DFT results

alpha-Ta2C (space group P-3m1) / PBEsol / a-axis length 3.097 Å / unit-cell edge length c 4.923 Å / crystal density 15.18 g/cm³ / mean nearest-neighbour distance 2.179 Å / min. internuclear distance 2.179 Å [lab value: a = 3.097, c = 4.94 Å, density 15.1 g/cm³ (298 K)]
beta-Co, Zn<sub>Co</sub>, site fraction 1/27 / PBEsol / a-axis length 3.472 Å / average distance from the impurity site to the 12 nearest atoms 2.497 Å / volumetric strain based on volume per atom 0.615 %
Ti<sub>2</sub>CrN<sub>3</sub> (titanium chromium nitride) (space group P-3m1, no. 164), Sn<sub>Cr</sub>, site fraction 1/4 / PBEsol / a-axis length 2.997 Å / unit-cell edge length c 7.248 Å / average distance from the impurity site to the 6 nearest atoms 2.135 Å / volumetric strain based on volume per atom 4.534 %
intermetallic Al<sub>2</sub>Ir (space group P4/mmm, no. 123), Ni<sub>Ir</sub>, site fraction 1/8 / PBE / a-axis length 4.282 Å / unit-cell edge length c 2.791 Å / average distance from the impurity site to the 10 nearest atoms 2.571 Å / volumetric strain based on volume per atom -1.074 %
Zr<sub>2</sub>CN (space group Pmmm, no. 47), B<sub>N</sub>, in-plane biaxial strain of +3%, (100) orientation (pseudocubic {110}), 1-in-8 substitution / PBEsol / a-axis length 3.232 Å / b-axis length 3.358 Å / unit-cell edge length c 4.751 Å / average distance from the impurity site to the 6 nearest atoms 2.364 Å / volumetric strain based on volume per atom 0.602 %
B1 ZrN, C<sub>N</sub>, site fraction 1/16 / PBEsol / a-axis length 4.560 Å / average distance from the impurity site to the 6 nearest atoms 2.269 Å / volumetric strain based on volume per atom 0.496 %
MoWSSe<sub>3</sub> (space group P3m1, no. 156), As<sub>Se</sub> (site 3 of 3), site fraction 1/12 / PBE+D3(BJ) / a-axis length 3.249 Å / unit-cell edge length c 12.42 Å / average distance from the impurity site to the 3 nearest atoms 2.519 Å / volumetric strain based on volume per atom -0.952 %
intermetallic FeNi<sub>4</sub> (space group C2/m, no. 12), Co<sub>Ni</sub>, site fraction 1/24 / PBE / a-axis length 7.897 Å / b-axis length 3.542 Å / unit-cell edge length c 5.583 Å / average distance from the impurity site to the 12 nearest atoms 2.497 Å / volumetric strain based on volume per atom 0.011 %
ZnSiSb<sub>2</sub> (space group R3m, no. 160), Ga<sub>Zn</sub>, site fraction 1/7 / PBE+D3(BJ) / a-axis length 4.301 Å / unit-cell edge length c 20.68 Å / average distance from the impurity site to the 4 nearest atoms 2.630 Å / volumetric strain based on volume per atom 0.636 %
stannite Cu<sub>2</sub>CdSnS<sub>4</sub> (space group I-42m, no. 121) / r2SCAN / a-axis length 5.582 Å / unit-cell edge length c 10.88 Å [lab value: a = 5.586, c = 10.83 Å (298 K)]
CdZn3O4 (space group P3m1), Ga substituting for Zn (site 3 of 3), under +0.75% of biaxial strain in the (0001) plane, 16.7% Ga / PBEsol / a-axis length 3.318 Å / unit-cell edge length c 10.95 Å / average distance from the impurity site to the 4 nearest atoms 1.949 Å / volumetric strain based on volume per atom 0.974 %
ordered In<sub>0.5</sub>Ga<sub>0.5</sub>Sb (space group P3m1, no. 156), Pb<sub>Ga</sub> (site 1 of 3), 16.7% Pb doping / PBEsol / a-axis length 4.511 Å / unit-cell edge length c 22.24 Å / average distance from the impurity site to the 4 nearest atoms 2.959 Å / volumetric strain based on volume per atom 3.275 %
intermetallic La<sub>2</sub>AuAgAl<sub>6</sub> (space group Cmm2, no. 35), Cd<sub>Al</sub> (next to 1 Ag and 4 Al), site fraction 1/18 / PBEsol / a-axis length 6.145 Å / b-axis length 6.150 Å / unit-cell edge length c 10.96 Å / average distance from the impurity site to the 5 nearest atoms 2.722 Å / volumetric strain based on volume per atom 0.924 %
SiGe (space group R-3m), As substituting for Ge (next to 4 Ge), 1 in 16 / r2SCAN / a-axis length 3.934 Å / unit-cell edge length c 38.27 Å / average distance from the impurity site to the 4 nearest atoms 2.485 Å / volumetric strain based on volume per atom -0.091 %
Fe2Si (space group I4/mmm), Ga substituting for Si, 1 in 9 / PBEsol / a-axis length 2.665 Å / unit-cell edge length c 8.846 Å / average distance from the impurity site to the 8 nearest atoms 2.407 Å / volumetric strain based on volume per atom 0.836 %
LiH (lithium hydride) (space group Fm-3m, no. 225), Ni<sub>Li</sub>, 12.5% Ni doping / r2SCAN (remark: doubtful) / a-axis length 3.925 Å / volumetric strain based on volume per atom -4.612 %